First-principles data

Q: What does r2SCAN+rVV10 give for the etch reaction YF3(s) + 2 HCl(g) → YFCl2(g) + 2 HF(g) of YF3 (bulk) (Pnma)?
A: The net reaction energy per atom removed is 4.86 eV.

Task: estimate the rev-vdW-DF2 result for an ordered monolayer of the alkyne C8H6 (R-C≡CH → RCC* + ½ H2, R = phenyl) on bare Ru(0001) surface (3.97 molecules per nm², 2 per cell) (remark: this kind of calculation missed its lab check; such tilts were far too large).
Answer: mean chain tilt from the substrate normal 21 °

Q: What does HSE06 ΔSCF on r2SCAN geometries give for O-site P (P_O) in monoclinic hafnia (P21/c) (charge +1, on the O site with 3 Hf at 2.04 to 2.14 Å, atom: Hf with 6 O at 2.04 to 2.23 Å and 1 P at 2.48 Å, 2.3 Å from the defect) (remark: such values missed their lab check, which had only other elements; the frozen core may make Hf's shifts 10 to 20% too large)?
A: The ΔBE(Hf 4f) vs. defect-free bulk is -0.24 eV.

Task: estimate the RPBE//rev-vdW-DF2 result for SiH2(ads) on NiSi2(111) with Si termination (remark: the same calculation in rev-vdW-DF2 missed its lab check).
Answer: ΔE_f [SiH4(g)/H2(g) reference] 0.04 eV